Calculated properties

According to r²SCAN, AsGa₃PSb (Pm) has a lattice constant a of 5.724 Å, a lattice constant b of 4.067 Å and a lattice constant c of 12.23 Å.
According to r²SCAN, GaLaNi₂ (P6₃/mmc) has a lattice constant a of 4.179 Å, a lattice constant c of 9.646 Å, a density of 7.421 g/cm³, a mean distance to the nearest neighbour of 2.539 Å and a shortest distance between two atoms of 2.446 Å.
At the rVV10 level, a sodium dopant on a calcium site in CaGe₃S₄ (Pm) (1 in every 4 substituted) shows a lattice constant a of 4.114 Å, a lattice constant b of 3.827 Å, a lattice constant c of 11.33 Å, a mean distance from the doped site to its 6 nearest neighbours of 2.883 Å and a change in volume per atom of -0.485 %.
At the rVV10 level, a bismuth dopant on a tellurium site (site 1 of 3) in Ga₈SSe₄Te₃ (P1) (1 in every 6 substituted) shows a lattice constant a of 3.906 Å, a lattice constant b of 6.904 Å, a lattice constant c of 16.82 Å, a mean distance from the doped site to its 3 nearest neighbours of 2.774 Å and a change in volume per atom of -0.063 %.
According to r²SCAN, SrTiO3 (R-3c) has a lattice constant a of 5.526 Å and a lattice constant c of 13.52 Å.
According to r²SCAN, ScRh6Ga5 (Cmmm) has a lattice constant a of 4.283 Å, a lattice constant b of 12.83 Å, a lattice constant c of 6.083 Å, a density of 10.04 g/cm³, a mean distance to the nearest neighbour of 2.591 Å and a shortest distance between two atoms of 2.568 Å.
At the r²SCAN level, a lutetium dopant on an yttrium site in FePt₃Si₄Y₂ (C222) (1 in every 6 substituted) shows a lattice constant a of 5.731 Å, a lattice constant b of 5.736 Å, a lattice constant c of 10.01 Å, a mean distance from the doped site to its 16 nearest neighbours of 3.158 Å and a change in volume per atom of -0.415 %.
At the r2SCAN+D3(BJ) level, Cl substituting for S (site 6 of 8) in Ta2WMoS8 (P3m1) (1 in 32) shows a lattice constant a of 3.249 Å, a lattice constant c of 24.45 Å, a mean distance from the doped site to its 3 nearest neighbours of 2.502 Å and a change in volume per atom of -0.332 %.
According to r²SCAN, a zinc dopant on a platinum site (next to 4 Ag and 8 Pt) in AgPt₆Zr (P4/mmm) (with 16.7% zinc) has a lattice constant a of 4.035 Å, a lattice constant c of 7.758 Å, a mean distance from the doped site to its 12 nearest neighbours of 2.804 Å and a change in volume per atom of -0.985 %.
According to r²SCAN, a tungsten dopant on a tantalum site in Co₃Ta (I4/mmm) (1 in every 8 substituted) has a lattice constant a of 3.614 Å, a lattice constant c of 7.357 Å, a mean distance from the doped site to its 12 nearest neighbours of 2.540 Å and a change in volume per atom of -0.706 %.
At the r²SCAN level, BMg₂ (P3̄m1) shows a lattice constant a of 3.147 Å and a lattice constant c of 11.06 Å.
At the HSE06 level, Pb₃S₂Te (C2/m) shows a lattice constant a of 7.575 Å, a lattice constant b of 13.05 Å, a lattice constant c of 4.330 Å, a density of 7.695 g/cm³, a mean distance to the nearest neighbour of 2.994 Å and a mean distance from S to its 6 nearest neighbours of 3.036 Å.
At the r²SCAN level, Ge substituting for Al (site 1 of 3) in InAl5 (P4/mmm) (1 in 20) (remark: doubtful: the k-mesh, or the interpolation on it, may be too coarse) shows a lattice constant a of 2.925 Å, a lattice constant c of 12.42 Å and a mean distance from the doped site to its 12 nearest neighbours of 2.850 Å.
At the r²SCAN level, Pb substituting for Cu in Y3CuGeSe7 (P63) (1 in 4) shows a lattice constant a of 10.20 Å, a lattice constant c of 6.441 Å, a mean distance from the doped site to its 3 nearest neighbours of 2.786 Å and a change in volume per atom of 2.781 %.
At the r²SCAN level, O₄PdPtRb₂ (Amm2) shows a lattice constant a of 5.982 Å, a lattice constant b of 4.785 Å, a lattice constant c of 12.02 Å, a density of 5.180 g/cm³, a mean distance to the nearest neighbour of 2.178 Å and a shortest distance between two atoms of 1.957 Å.
According to r²SCAN, a beryllium dopant on a boron site in B₂CdGeO₆ (R3̄) (1 in every 8 substituted) has a lattice constant a of 4.715 Å, a lattice constant c of 15.20 Å, a mean distance from the doped site to its 3 nearest neighbours of 1.514 Å and a change in volume per atom of 0.635 %.
At the r²SCAN level, a silver dopant on a cadmium site in a sheet of cadmium iodide (CdI₂) (1 in every 16 substituted) shows a lattice constant a of 4.293 Å, a height between the outermost atoms of 3.432 Å, a mean distance from the doped site to its 6 nearest neighbours of 2.986 Å and a change in area per atom of -0.364 %.
According to r²SCAN, a hafnium dopant on a calcium site in CaFe₂Ni₃ (P6/mmm) (1 in every 6 substituted) has a lattice constant a of 5.029 Å, a lattice constant c of 3.830 Å, a mean distance from the doped site to its 18 nearest neighbours of 3.028 Å and a change in volume per atom of -1.407 %.
According to r²SCAN, lithium bromide (LiBr) (P4₂/mnm) has a lattice constant a of 7.003 Å.
According to r²SCAN, a lutetium dopant on a palladium site in CoO₂Pd delafossite (1 in every 7 substituted) has a lattice constant a of 2.840 Å, a lattice constant c of 18.01 Å, a mean distance from the doped site to its 2 nearest neighbours of 2.113 Å and a change in volume per atom of 2.499 %.
According to GGA-PBEsol, a tin dopant on a magnesium site (13-fold site) in Ga₂Mg₆Pt (P31m) (1 in every 36 substituted) has a lattice constant a of 7.730 Å, a lattice constant c of 3.316 Å, a mean distance from the doped site to its 13 nearest neighbours of 3.114 Å and a change in volume per atom of 0.758 %.
At the r²SCAN level, a zinc dopant on a platinum site in CaF2-type platinum dialuminide (with 25% zinc) shows a lattice constant a of 5.908 Å, a mean distance from the doped site to its 8 nearest neighbours of 2.586 Å and a change in volume per atom of 0.196 %.
According to r²SCAN, a gold dopant on a magnesium site in magnesium pyrovanadate (Mg₂V₂O₇) (C2/c) (1 in every 8 substituted) has a lattice constant a of 7.607 Å, a lattice constant b of 8.334 Å, a lattice constant c of 10.19 Å, a mean distance from the doped site to its 5 nearest neighbours of 2.218 Å and a change in volume per atom of 2.439 %.
According to HSE06, a titanium dopant on a silicon site in chalcopyrite zinc silicon arsenide (with 12.5% titanium) has a lattice constant a of 5.633 Å, a lattice constant c of 11.01 Å, a mean distance from the doped site to its 4 nearest neighbours of 2.451 Å and a change in volume per atom of 1.127 %.